Task: estimate the transition-state theory on r2SCAN+rVV10 result for HfCl4 adsorbed on TiN(111) capped by 1 ML O in the next-layer N positions, with one in three O bearing H (0.93 nm² supercell, gas pressure 10 Pa) (remark: not checked against measurements; includes a surface proton's move).
Answer: log10 of the fractional coverage of physisorbed or chemisorbed intact molecules in equilibrium with the gas at 250 °C, not counting reactions -1.3

Q: What does transition-state theory on r2SCAN+rVV10 give for bis(ethylcyclopentadienyl)ruthenium adsorbed on a full inhibitor layer of butanethiol (bound by BuSH → C4H9S* + ½ H2; 6.1 per nm²) on bare Co(0001) (1.47 nm² cell, gas at 10 Pa) (remark: not checked against measurements; with estimated vibrations)?
A: The log10 of the fractional coverage of physisorbed or chemisorbed intact molecules in equilibrium with the gas at 250 °C, not counting reactions is -10.4.

Task: estimate the transition-state theory on HSE06-D3(BJ)//r2SCAN+rVV10 result for PCl3 adsorbed on Si0.5Ge0.5(100)-(2×1), with one Cl on each dimer atom (1.22 nm² cell, gas at 10 Pa) (remark: not checked against measurements; one random arrangement of the alloy).
Answer: log10 of the fractional coverage of physisorbed or chemisorbed intact molecules in equilibrium with the gas at 250 °C, not counting reactions -9.0

Task: estimate the transition-state theory on optB88-vdW//r2SCAN+rVV10 result for SnCl4 adsorbed on amorphous Al2O3 with 7.2 OH per nm² (1.11 nm² cell, gas at 10 Pa) (remark: not checked against measurements; one patch of a glass that a learned potential made; the slab has a lower form).
Answer: log10 of the fractional coverage of physisorbed or chemisorbed intact molecules in equilibrium with the gas at 250 °C, not counting reactions -0.5

Q: What does transition-state theory on r2SCAN+rVV10 give for H2 adsorbed on amorphous SiO2 with 4.1 OH per nm², carrying the product of O-H* + Ru(tmm)(CO)3 → O-Ru(CO)3(tmm·H)* (1.45 nm² cell, gas at 10 Pa) (remark: not checked against measurements; one patch of a glass that a learned potential made; the slab has a lower form)?
A: The log10 of the fractional coverage of physisorbed or chemisorbed intact molecules in equilibrium with the gas at 250 °C, not counting reactions is -8.1.

Q: What does transition-state theory on HSE06-D3(BJ)//r2SCAN+rVV10 give for tetrakis(ethylmethylamido)hafnium adsorbed on β-Si3N4(0001) with 6.0 OH and 6.0 NH per nm² (1.50 nm² cell, gas at 10 Pa) (remark: not checked against measurements; the slab has a lower form)?
A: The log10 of the fractional coverage of physisorbed or chemisorbed intact molecules in equilibrium with the gas at 250 °C, not counting reactions is -5.6.

Q: What does transition-state theory on rev-vdW-DF2//r2SCAN+rVV10 give for tetrakis(dimethylamido)hafnium adsorbed on clean NiAl (110) facet (0.92 nm² supercell, gas pressure 10 Pa) (remark: not checked against measurements; crowded by its periodic images)?
A: The log10 of the fractional coverage of physisorbed or chemisorbed intact molecules in equilibrium with the gas at 250 °C, not counting reactions is -0.4.

Task: estimate the transition-state theory on r2SCAN+rVV10 result for (cyclopentadienyl)tris(dimethylamido)hafnium adsorbed on a full inhibitor layer of butyl(dimethylamino)dimethylsilane (bound by SiMe2(nBu)(NMe2) + H* → SiC6H15* + C2H7N; 2.5 per nm²) on amorphous HfO₂ with 6.7×10¹⁴ OH/cm² (1.19 nm² supercell, gas pressure 10 Pa) (remark: not checked against measurements; one patch of a glass that a learned potential made; with estimated vibrations).
Answer: log10 of the fractional coverage of physisorbed or chemisorbed intact molecules in equilibrium with the gas at 250 °C, not counting reactions -8.9

Q: What does transition-state theory on r2SCAN+rVV10 give for tetrakis(tert-butoxo)hafnium adsorbed on a full inhibitor layer of bis(dimethylamino)dimethylsilane (bound by SiMe2(NMe2)2 → SiC6H17N2* + ½ H2; 1.9 per nm²), less one molecule per cell, on pristine Ru(0001) (1.57 nm² supercell, gas pressure 10 Pa) (remark: not checked against measurements; with estimated vibrations)?
A: The log10 of the fractional coverage of physisorbed or chemisorbed intact molecules in equilibrium with the gas at 250 °C, not counting reactions is -4.1.

Task: estimate the transition-state theory on HSE06-D3(BJ)//r2SCAN+rVV10 result for H2O adsorbed on a full inhibitor layer of butylphosphonic acid (bound by BuPO3H2 + OH* → PC4H10O3* + H2O; 4.7 per nm²) on amorphous Ta₂O₅ with 4.7×10¹⁴ OH/cm² (1.27 nm² supercell, gas pressure 10 Pa) (remark: r2SCAN+rVV10 missed its lab check on layers' densities and losses; one patch of a glass that a learned potential made; the reference surface relaxed to a lower form; the slab has a lower form).
Answer: log10 of the fractional coverage of physisorbed or chemisorbed intact molecules in equilibrium with the gas at 250 °C, not counting reactions -6.8

Q: What does transition-state theory on r2SCAN+rVV10 give for MoOF4 adsorbed on a full inhibitor layer of acetylacetone (enol) (bound by Hacac → C5H7O2* + ½ H2; 3.3 per nm²) on pristine Mo(110) (1.54 nm² supercell, gas pressure 10 Pa) (remark: not checked against measurements; each molecule is taken to wait as the bound ion; the adsorbed precursor is ionized, so this holds only at about one per cell; with estimated vibrations)?
A: The log10 of the fractional coverage of physisorbed or chemisorbed intact molecules in equilibrium with the gas at 400 °C, not counting reactions is -2.6.

Q: What does transition-state theory on optB88-vdW//r2SCAN+rVV10 give for H2 adsorbed on a full inhibitor layer of acetylacetone (enol) (bound by Hacac + OH* → C5H7O2* + H2O; 3.0 per nm²) on hydroxylated m-ZrO₂(1̄11) with 4.5 bridging OH/nm² (1.33 nm² supercell, gas pressure 10 Pa) (remark: r2SCAN+rVV10 missed its lab check on layers' densities and losses)?
A: The log10 of the fractional coverage of physisorbed or chemisorbed intact molecules in equilibrium with the gas at 250 °C, not counting reactions is -8.6.

Q: What does transition-state theory on r2SCAN+rVV10 give for tetrakis(dimethylamido)hafnium adsorbed on a full inhibitor layer of bis(dimethylamino)dimethylsilane (bound by SiMe2(NMe2)2 + H* → SiC4H12N* + C2H7N; 1.4 per nm²), less one molecule per cell, on Cu₂O(100) with 5.6×10¹⁴ cm⁻² bridging OH (copper native oxide model) (1.43 nm² supercell, gas pressure 10 Pa) (remark: not checked against measurements; with estimated vibrations)?
A: The log10 of the fractional coverage of physisorbed or chemisorbed intact molecules in equilibrium with the gas at 250 °C, not counting reactions is -4.3.

Task: estimate the transition-state theory on rev-vdW-DF2//r2SCAN+rVV10 result for MoO2Cl2 adsorbed on a full inhibitor layer of acetic acid (bound by AcOH → C2H3O2* + H*; 3.2 per nm²) on bare C54-TiSi2(001) (1.57 nm² cell, gas at 10 Pa) (remark: not checked against measurements; the slab has a lower form; with estimated vibrations).
Answer: log10 of the fractional coverage of physisorbed or chemisorbed intact molecules in equilibrium with the gas at 400 °C, not counting reactions -2.7

Q: What does transition-state theory on rev-vdW-DF2//r2SCAN+rVV10 give for tetrakis(tert-butoxo)hafnium adsorbed on a full inhibitor layer of butylphosphonic acid (bound by BuPO3H2 → PC4H10O3* + ½ H2; 5.4 per nm²) on bare W(110) (1.48 nm² cell, gas at 10 Pa) (remark: not checked against measurements; with estimated vibrations)?
A: The log10 of the fractional coverage of physisorbed or chemisorbed intact molecules in equilibrium with the gas at 250 °C, not counting reactions is -10.8.

Q: What does transition-state theory on rev-vdW-DF2//r2SCAN+rVV10 give for bis(ethylcyclopentadienyl)ruthenium adsorbed on a full inhibitor layer of acetylacetone (enol) (bound by Hacac → C5H7O2* + ½ H2; 2.7 per nm²), less one molecule per cell, on pristine Cu(111) (1.48 nm² supercell, gas pressure 10 Pa) (remark: not checked against measurements; the inhibitors move aside, over an unknown barrier; with estimated vibrations)?
A: The log10 of the fractional coverage of physisorbed or chemisorbed intact molecules in equilibrium with the gas at 250 °C, not counting reactions is -7.7.

Q: What does transition-state theory on r2SCAN+rVV10 give for MoCl5 adsorbed on a full inhibitor layer of ethanol (bound by EtOH + OH* → C2H5O* + H2O; 3.4 per nm²), less one molecule per cell, on amorphous MoO₃ surface bearing 4.1 OH groups per square nanometer, a model of the native oxide on Mo metal (1.46 nm² supercell, gas pressure 10 Pa) (remark: not checked against measurements; one patch of a glass that a learned potential made; with estimated vibrations)?
A: The log10 of the fractional coverage of physisorbed or chemisorbed intact molecules in equilibrium with the gas at 400 °C, not counting reactions is -2.8.